With PBEsol ΔSCF on r2SCAN geometries, we obtain for the Ga–P complex (GaSi–PGe) in zinc-blende SiGe [#216] (an ordered alloy, charge 0, atom: Ge with 3 Si at 2.38 to 2.40 Å and 1 Ga at 2.42 Å, 2.4 Å from the defect) (remark: such values missed their lab check; one k-point can split like atoms by about 0.3 eV) an E$_{B}$(Ge 2p) − E$_{B}$(Ge 2p, perfect crystal) of -0.29 eV.
With binary-encounter-Bethe (BEB) theory on Hartree-Fock orbitals with an ωB97M-V threshold, we obtain for gaseous SbH (name: antimony monohydride) (remark: this method missed its lab check) a peak value of the total electron ionisation cross-section Q$_{ion}$ of 5.91 Å².
Calculations on the reaction Rh(EtCp)(cod)* + O* → Rh(cyclo[CH2CH2CHCHCH2CHCHCH])(EtCp)* + OH* on Rh(211) precovered with 7.9 O per nm² (1.78 nm² cell, cod: 1,5-cyclooctadiene) with RPBE//rev-vdW-DF2 (remark: the layer rearranges into a higher form than its reference, and a lower one may exist) yield an activation barrier with respect to the separately adsorbed reactants of 2.57 eV.
With ωB97M-V/SMD//B3LYP-D4, we obtain for Ge-H cleavage, GeH$_{2}$(SiH$_{3}$)-H cluster for SiGe, F⁻ with NH$_{4}$⁺, aqueous (3 additional explicit water molecules, 1 M preassociated etchant, direct pathway without adduct formation) (remark: this method missed its lab check; ωB97M-V's barriers for Ge and SiGe are far above those from measured etch rates) an electronic part (gas phase) of the Gibbs activation barrier at 25 °C of 88.0 kJ mol⁻¹, a continuum solvation correction ΔΔG_solv to the free-energy barrier at 25 °C of 18.5 kJ mol⁻¹, a ΔZPE term of the free-energy barrier ΔG‡ at 25 °C of -5.4 kJ mol⁻¹, a thermal contribution to the activation enthalpy (excluding zero-point energy) at 25 °C of 3.4 kJ mol⁻¹ and an entropic component of the activation free energy (−TΔS, 25 °C) of 39.7 kJ mol⁻¹.
Calculations on an In atom (bonded to 6 O; 3.88 Å from the defect) at an O vacancy (charge +2; the missing O was bonded to 1 In and 2 Ga; nearest metals Ga at 2.1 Å, In at 2.1 Å, Ga at 2.2 Å, Ga at 2.6 Å and Ga at 3.4 Å) in a-In-Ga-O (cation ratio In:Ga = 1:2) with r²SCAN (remark: such values missed their lab check, which had only other elements; a learned potential made the glass) yield a ¹¹⁵In quadrupole coupling C_Q (eQV_zz/h) of 105 MHz and an electric field gradient asymmetry parameter of 0.74.
Calculations on Cd on Ge's site in alpha-quartz GeO2 [P3121] with DD-RSH-CAM (remark: not converged with the cell's size; the host's gap may be too wide) yield a transition level (+/3+) above E$_{v}$ of 3.41 eV and a transition level (+/3+) below E$_{c}$ of 4.96 eV.
With HSE06 ΔSCF on r2SCAN geometries, we obtain for an O atom (neighbours Ga at 1.89 Å (which has 4 O), In at 2.25 Å (6 O), In at 2.26 Å (6 O), In at 2.36 Å (6 O)) in amorphous In-Ga oxide (In:Ga = 2:1) (defect-free, quenched sample 8) (remark: not checked against measurements; a learned potential made the glass) an O 1s core-level binding energy shift relative to the O average in the defect-free film of 0.01 eV.
With r2SCAN-D4/SMD//B3LYP-D4 with no outer waters, we obtain for the aqueous conversion of [Sn(C2H8N2)(OH)]⁺ (distorted trigonal pyramidal, singlet, ligand bound by 2 amine N) to [Sn(C2H8N2)(OH)(H2O)]⁺ (seesaw, singlet, ligand bound by 2 amine N) (balanced by liquid water; ligand, in any protonation state: ethylenediamine) (remark: not checked against measurements) a ΔG⦵ at 25 °C of 5.0 kJ mol⁻¹.
With r2SCAN+rVV10, we obtain for ClF3 adsorbed on θ-TaN(0001), with a full layer of NH in the places of the next N (coverage 1.12 per nm², reacted: split into F2Cl (unbound) and HF (with H from the surface, unbound), 1 Cl-F bond opened) (remark: an idealized termination) a total Bader charge of the atoms originally in the adsorbate of -1.64 e and an adsorbate-induced work function change of 2.93 eV.
Calculations on a gain peak (mostly the Ge-H stretch of GeH bonded to Ge and two Si) in the infrared difference spectrum (after less before, reacting groups only, field normal to the surface, 20 cm-1 line width) of the step SiH3CH3(g) → SiH2CH3* + H* (at two bonded surface atoms (bare Ge and bare Ge)) on otherwise hydrogen-covered silicon (110) face (cell area 1.3 nm²) with r2SCAN+rVV10 (remark: not checked against measurements; the product may have lower forms) yield an increase in I$_{IR}$ per cell, reported as one line of the same peak amplitude of 14 km/mol.
With r2SCAN+rVV10, we obtain for a surface Pd atom (bonded to 9 Pd, and to C and Mo of the adsorbate; 0.1 Å above the adsorbate-free surface's top heavy atom) beside intact adsorbed Mo(CO)6 on clean Pd(111) surface (coverage 0.95 × 10¹⁴ cm⁻²) (remark: at best metastable, as a reacted form is lower) a d$_{min}$(Pd–Pd) of 2.71 Å, a max. Pd-Pd bond distance of 2.92 Å, a Pd(surface)-C(adsorbate) bond distance of 2.03 Å and a Pd(surface)-Mo(adsorbate) bond distance of 2.83 Å.
Calculations on the reaction Zn* + 2 F* + 2 Hacnac(g) → Zn vacancy + Zn(acnac)2(g) + 2 HF(g) (acnac = 4-iminopent-2-en-2-olate) at a top Zn atom (originally bonded to 4 F and 1 O) on fluorinated wurtzite ZnO(10$\bar{1}$0) with 11.9 F/nm² (1.34 nm² surface cell) with HSE06-D3(BJ)//r2SCAN+rVV10 (remark: r2SCAN+rVV10 missed its lab check on which materials etch; the surface is metastable, as it has a lower form) yield an overall ΔE per removed atom of 1.63 eV.
With GGA-PBEsol, we obtain for Cr solute atom at the Σ3 (112) symmetric tilt grain boundary about [1$\bar{1}$0] in fcc Cu (A = 0.63 nm² per solute) (remark: the same calculation in r2SCAN missed its lab check) a minimum segregation energy over all sites, relative to a substitutional site in bulk Cu (negative if bound) of -0.09 eV.
Calculations on the B–B complex (BSi–BSi) in 3C-carborundum [#216] (3C polytype, charge -1, spin 1/2, about Cs symmetry, nucleus: C with 4 Si at 1.88 to 1.90 Å, 2.96 Å from the atom with the most spin, mean of 2 alike) with r2SCAN on HSE06 geometries (remark: in a test radical the isotropic part was over 25% off the all-electron value) yield a ¹³C Fermi contact term a of 16.9 MHz and a dipolar ¹³C hyperfine coupling constant T (A∥ = a$_{iso}$ + 2T) of 4.15 MHz.
Calculations on Fe_5 on clean RuAl(110) (lowest in energy among the heaped or upright isomers) with GGA-PBEsol yield a shortest Fe-Fe distance in the cluster of 2.23 Å, a min. distance to a surface ruthenium atom of 2.41 Å, a net Bader charge of the cluster of -0.13 e, a sum of the Hirshfeld spin moments of the cluster atoms of 14.3 μ_B and a metal–support adhesion energy of the whole cluster, with the free cluster held in its adsorbed shape (positive if bound) of 10.37 eV.
With HSE, we obtain for the Ca–Li complex (CaAl–LiAl) in wurtzite aluminium nitride [#186] (charge 0, spin 1/2, about C1 symmetry, nucleus: Ca with 5 N at 2.21 to 2.89 Å, part of the defect, 2.48 Å from the atom with the most spin) (remark: the isotropic part lacks core polarization) a smallest principal ⁴³Ca hyperfine interaction constant by absolute value of -3.60 MHz, a middle principal ⁴³Ca hyperfine interaction constant by absolute value of -3.63 MHz and a principal ⁴³Ca hyperfine coupling largest in magnitude of -8.11 MHz.
Calculations on the gas-phase protolysis WOCl3F + HF → WOCl2F2 + HCl with ωB97X-D3(BJ) yield an activation entropy at 298 K and 1 bar relative to the separated reactants on the singlet surface of -148.5 J/(mol K) and a change in zero-point energy on going from the free reactants to the singlet transition state of -1.2 kJ mol⁻¹.
With r²SCAN, we obtain for Zn2SnO4 (P4122) with W on 6.25% of the Zn sites (1.5×10²¹ cm⁻³) (periodic array of neutral dopants, site beside 6 O, at the undoped r2SCAN lattice, site symmetry 2) (remark: the same calculation in HSE06 missed its lab check) a change in optical m* on switching on spin-orbit coupling for the pristine host in the rigid-band approximation (RBA) at the same n-type carrier density of 0.0 %.
Calculations on the Al–W complex (AlHf–WHf) in baddeleyite-type hafnium dioxide (charge -2, spin 3/2, about C1 symmetry, nucleus: Hf with 7 O at 1.99 to 2.29 Å, 3.83 Å from the atom with the most spin) with HSE yield an atomic spin population (Voronoi partitioning) of 0.027 electrons, a s-orbital spin population in the atom's PAW sphere of 0.001 electrons, a site-projected net spin of p character (PAW sphere) of 0.001 electrons and a d-orbital spin population in the atom's PAW sphere of 0.026 electrons.
Calculations on the reaction Al(acac)(CH3)2* → Al(CH3)2* + acac* on Al/Cu-terminated η2-CuAl(001) (axes b < c < a) (acac: acetylacetonate) with harmonic transition-state theory on RPBE//rev-vdW-DF2 (remark: only an estimate, as no saddle converged) yield a log10 of the forward rate constant in s⁻¹ at 200 °C of 2.3, a log10 of the forward rate constant in s⁻¹ at 300 °C of 4.5, a log10 of the forward rate constant in s⁻¹ at 400 °C of 6.0, a log10 k$_{b}$ (s⁻¹ per site, unit coverages) at 300 °C of 5.4 and a log10 of the reaction probability per gas-surface collision at 300 °C of -13.4.
With r²SCAN, we obtain for an O vacancy with added NH near the interface of SiO2 on relaxed Si0.25Ge0.75(001) (a-SiO$_{2}$ side of interface 1, d = 0.0 Å) (remark: one site in one model; the passivant doesn't stay bonded at the defect; its rebonding leaves an atom further out short of a bond; not checked against measurements) a NH binding energy (positive = bound) vs. the free radical, charge state -1 before and after of 5.81 eV and a NH binding energy (positive = bound) vs. the free radical, charge state -2 before and after of 6.44 eV.
With PBE0-D3(BJ) on r2SCAN+rVV10 geometries, we obtain for one NH3 molecule in As$_{2}$Se$_{3}$ with an amorphous structure (closest guest–host pair N···As at 2.48 Å, in one cell's bottleneck centred 2.09 Å from the nearest atom of the glass without the guest) (remark: not checked against measurements; a learned potential made the glass; a lower path may be missing) an activation energy for permeation, from the gas phase to the top of the easiest path through the glass of 0.03 eV.
With binary-encounter-Bethe (BEB) theory on G0W0 levels//ωB97X-D3(BJ), we obtain for gaseous Ir(C5Me5)(C2H4) (name: (ethylene)(pentamethylcyclopentadienyl)iridium) (remark: not checked against measurements) a total electron impact ionisation cross-section at 8 eV of 0.680 Å², a total electron impact ionisation cross-section at 10 eV of 2.59 Å², a total electron impact ionisation cross-section at 12 eV of 4.93 Å², a total electron impact ionisation cross-section at 15 eV of 9.53 Å², a total electron impact ionisation cross-section at 20 eV of 18.7 Å² and a total electron impact ionisation cross-section at 30 eV of 31.3 Å².
Calculations on SiMe2(NMe2)2 adsorbed on hydroxylated bixbyite In2O3(111), with 3.4 bridging OH per nm² (coverage 0.56 per nm², intact) with RPBE-D3//r2SCAN+rVV10 (remark: not checked against measurements) yield an adsorption energy, defined as E(adsorbate/surface) − E(surface) − E(free adsorbate) of -1.14 eV.